Simulation summary

formula & symmetry & case & theory & remark & result \\
\hline
Y2OH4 & R-3m & - & PBEsol & - & mean electron effective mass 0.84 electron masses \\
cubic ZrFeRhGa & F-43m, #216 & at p = 12 GPa & LDA & - & volume 13.3 Å³ per atom \\
BN & Fmm2 & +4.5% shear strain between [100] and [010] & rVV10 & - & lowest optical phonon at the zone centre (negative if imaginary) 749.1 cm⁻¹ \\
hexagonal Hf$_{4}$GeC$_{2}$P & P-6m2, #187 & - & PBEsol & - & density of states within about 0.2 eV of the Fermi level 0.319 states/eV per atom; shear modulus (Hill average) 116.4 GPa; Young's modulus (Hill average) 286.2 GPa; elastic constant C11 306.5 GPa; elastic constant C12 89.40 GPa; elastic constant C13 119.5 GPa \\
orthorhombic PtNiCuAl$_{3}$ & Amm2, #38 & - & HSE06 & - & volume 13.5 Å³ per atom \\
cubic ScHfMo$_{4}$ & F-43m, #216 & at p = 10 GPa & HSE06 & without LO-TO splitting & highest zone-center phonon frequency 352 cm⁻¹ \\
monoclinic ordered Cd$_{0.25}$Hg$_{0.75}$S$_{0.25}$Se$_{0.75}$ & Pm, #6 & - & HISS & - & hole mass (harmonic mean over directions) 0.165 m_e; energy of mixing from Cd4SSe3 and Hg4SSe3 in the Pm structure -0.418 meV/atom \\
rhombohedral KCu$_{2}$BiCl$_{6}$ & R-3, #148 & - & PBEsol & - & static dielectric constant 9.5 \\